Computed values

NaGeSb (P3m1) by GGA-PBEsol => formation energy per atom -0.16 eV/atom
Ba₂Ag₅LaSe₅S (#8), (010) in-plane biaxial strain of -0.5% by PET-OMat-S (machine-learned potential) => elastic strain energy 0.334 meV per atom, average in-plane stress (σ_xx + σ_yy)/2 (tensile > 0) -0.402 GPa
Ba₂LaNbO₆ (#12), uniaxial strain ∥ [100]: -1% by HSE => unit-cell parameter a 10.39 angstrom, b-axis length 6.089 angstrom, length of lattice vector c 6.134 angstrom, theoretical density 6.262 g/cm^3, average distance from each atom to its closest neighbor 2.173 angstrom, d_min(La–first shell) 2.378 angstrom
PbSbO₂Br (#63) by BEEF-vdW => volume 21.3 Å³/atom